Calculated properties

a-InGaZnO4 (cooling rate 270 K/ps), O atom (bonded to 2 In and 2 Ga; 2.82 Å from the defect) at interstitial H (charge -1; as a hydroxyl; nearest metals In at 2.6 Å, In at 2.7 Å, Ga at 2.8 Å, In at 2.8 Å and In at 3.0 Å) by r²SCAN (remark: not checked against measurements; a learned potential made the glass; metals trap two of the electrons, and in HSE06 such forms are almost never as stable as charge +1; includes a lasting rearrangement of the glass; without the cell's charged background, about 0.2 eV higher per unit of positive charge; with the core hole its sign may differ) → initial-state O 1s binding-energy shift (relative to its element's mean in the defect-free film) 0.18 eV, initial-state O 1s binding-energy shift (relative to the same atom without the defect) 0.24 eV
gaseous YF3, name: yttrium trifluoride by ωB97M-V without VV10//ωB97X-D3(BJ) → dipole moment 0.00 D
tungstenite (tungsten disulfide) [P63/mmc], interstitial aluminum (Al_i) by DD-RSH-CAM + a hydrogenic model with r2SCAN's band mass (remark: a lower state may be missing; this method missed its lab check) → transition level above valence band (+1/0) 1.54 eV, transition level below conduction band (+1/0) 0.08 eV
alpha-quartz silica, vacancy on the oxygen sublattice (V_O), spin-polarized, total moment 0 μB at charge state 0 and 1 μB at charge state -1 by HSE06 (remark: the same atoms are lower as another defect; such values missed their lab check) → relaxation energy (charge 0, from the geometry of charge -1) 1.93 eV, Huang Rhys factor (charge 0, from the geometry of charge -1) 62, effective phonon energy (charge 0, along the 0/-1 configuration coordinate) 27 meV, effective phonon energy (charge -1, along the 0/-1 configuration coordinate) 29 meV, emission width at 0 K (hole capture at charge -1) 0.67 eV